With DFT-PBEsol, we obtain for CsRbH2Br4 [I422, no. 97] (remark: doubtful) an orientationally averaged effective hole mass (harmonic average) of 1.071 m_0.
With DFT (LDA), we obtain for KLiCdS2 [P3m1, no. 156] an orientationally averaged effective hole mass (harmonic average) of 0.583 m_0.
With rVV10, we obtain for Pt2Si2S5O [Cm, no. 8] an orientationally averaged effective hole mass (harmonic average) of 1.287 m_0, a Hill-averaged shear modulus G_H of 13.93 GPa, a Young's modulus (Voigt–Reuss–Hill average) of 36.53 GPa, an ω_max(Γ) of the simulation cell of 545.5 cm⁻¹ and a ν (Hill average) of 0.311.
With r2SCAN+D3(BJ), we obtain for TlSiS3 [P-31m, no. 162] an orientationally averaged effective hole mass (harmonic average) of 1.248 m_0.
Calculations on RbSnH2 [C2, no. 5] with DFT-HSE06 (remark: doubtful) yield an orientationally averaged effective hole mass (harmonic average) of 1.345 m_0.
With DFT (LDA), we obtain for Mg2PbSnS4 [P2/m] an orientationally averaged effective hole mass (harmonic average) of 0.319 m_0.
With DFT-r2SCAN, we obtain for HfZrRh2Sb2 [R3m, no. 160] an orientationally averaged effective hole mass (harmonic average) of 0.375 m_0.
With DFT-r2SCAN, we obtain for Li2TlAsS4 [I-42m, no. 121] (remark: doubtful) an orientationally averaged effective hole mass (harmonic average) of 0.741 m_0.
Calculations on Sn2OBr2 [C2/m] with optB86b-vdW yield an orientationally averaged effective hole mass (harmonic average) of 0.709 m_0.
Calculations on BaPb2SrO4 [P4/mmm, no. 123] with HSE03 yield an orientationally averaged effective hole mass (harmonic average) of 0.175 m_0.
With BLYP, we obtain for MgIn2Te4 [P-42m, no. 111] an orientationally averaged effective hole mass (harmonic average) of 0.292 m_0, a Hill-averaged shear modulus G_H of 11.89 GPa, a Young's modulus (Voigt–Reuss–Hill average) of 29.80 GPa, a second-order elastic constant C11 of 31.41 GPa and a second-order elastic constant C12 of 17.50 GPa.
With DFT (LDA), we obtain for half-Heusler LiCaP [F-43m] (remark: doubtful) an orientationally averaged effective hole mass (harmonic average) of 2.292 m_0.
With DFT-PBEsol, we obtain for ScAl3Ga2N6 [P3m1, no. 156] an orientationally averaged effective hole mass (harmonic average) of 0.726 m_0, a Hill-averaged shear modulus G_H of 86.89 GPa, a Young's modulus (Voigt–Reuss–Hill average) of 225.2 GPa, a second-order elastic constant C11 of 327.0 GPa and a second-order elastic constant C12 of 122.8 GPa.
Calculations on AgCaAsS4 [I-4] with mBJ yield an orientationally averaged effective hole mass (harmonic average) of 2.669 m_0.
Calculations on Cs2KZrOH5 [I4mm, no. 107] with r2SCAN+rVV10 yield an orientationally averaged effective hole mass (harmonic average) of 1.556 m_0.
With DFT-r2SCAN, we obtain for Mg3NbSbO8 [R3m, no. 160] (remark: doubtful) an orientationally averaged effective hole mass (harmonic average) of 1.455 m_0.
Calculations on half-Heusler TaIrGe with rSCAN yield an orientationally averaged effective hole mass (harmonic average) of 0.650 m_0.
With DFT-HSE06, we obtain for KLi2F3 [Immm, no. 71] (remark: doubtful) an orientationally averaged effective hole mass (harmonic average) of 2.354 m_0.
With HISS+SOC, we obtain for Rb2Ca2SbBi [P4mm, no. 99] (remark: doubtful) an orientationally averaged effective hole mass (harmonic average) of 1.012 m_0.
Calculations on AgRhS2 [R-3m, no. 166] with DFT-r2SCAN yield an orientationally averaged effective hole mass (harmonic average) of 0.924 m_0.
With r2SCAN+rVV10, we obtain for CsBeAs [P4/nmm, no. 129] an orientationally averaged effective hole mass (harmonic average) of 0.312 m_0 and an energy relative to the C2/m phase of 145.4 meV per atom.
Calculations on Sr3Al2As3P [C2] with DFT-PBEsol yield an orientationally averaged effective hole mass (harmonic average) of 0.295 m_0, a Hill-averaged shear modulus G_H of 29.81 GPa, a Young's modulus (Voigt–Reuss–Hill average) of 74.71 GPa, an ω_max(Γ) of the simulation cell of 387.3 cm⁻¹, a formation energy referenced to the C2/c phases of Sr3Al2P4 and Sr3Al2As4 of -6.777 meV per atom and a ν (Hill average) of 0.253.
With rev-vdW-DF2, we obtain for Al5PAs4 [I-4] an orientationally averaged effective hole mass (harmonic average) of 0.266 m_0.
Calculations on SrAl2Se4 [P4/nbm, no. 125] with DFT-r2SCAN yield an orientationally averaged effective hole mass (harmonic average) of 0.760 m_0, a Hill-averaged shear modulus G_H of 21.28 GPa, a Young's modulus (Voigt–Reuss–Hill average) of 52.81 GPa, a second-order elastic constant C11 of 50.44 GPa, a second-order elastic constant C12 of 21.82 GPa and a second-order elastic constant C13 of 17.63 GPa.
Calculations on Cs2SeS2 [Cmc2_1, no. 36] with r2SCAN+D3(BJ)-ATM yield an orientationally averaged effective hole mass (harmonic average) of 3.034 m_0.
With DFT-r2SCAN, we obtain for BaSr2Ga3Sn3H3 [R3, no. 146] an orientationally averaged effective hole mass (harmonic average) of 0.083 m_0.
With optB88-vdW, we obtain for ordered Cs0.5Na0.5H [R3m, no. 160] (remark: doubtful) an orientationally averaged effective hole mass (harmonic average) of 0.915 m_0.
With AM05, we obtain for ScInY2N4 [C2/m, no. 12] an orientationally averaged effective hole mass (harmonic average) of 0.710 m_0.
Calculations on Fr2Au6SeS3 [Cm, no. 8] with DFT-r2SCAN yield an orientationally averaged effective hole mass (harmonic average) of 0.657 m_0, a Hill-averaged shear modulus G_H of 4.88 GPa, a Young's modulus (Voigt–Reuss–Hill average) of 12.86 GPa, an ω_max(Γ) of the simulation cell of 329.9 cm⁻¹, a formation energy referenced to the P-3m1 phases of FrAu3Se2 and FrAu3S2 of 1.074 meV per atom and a ν (Hill average) of 0.317.
Calculations on Ga4CO4 [I-4] with TASK (remark: doubtful) yield an orientationally averaged effective hole mass (harmonic average) of 1.498 m_0.
With v2-sregTM, we obtain for Li2AgPO4 [I-42m, no. 121] (remark: doubtful) an orientationally averaged effective hole mass (harmonic average) of 1.580 m_0.
With mBEEF, we obtain for Pb3ZnSTe3 [R3m] an orientationally averaged effective hole mass (harmonic average) of 0.485 m_0.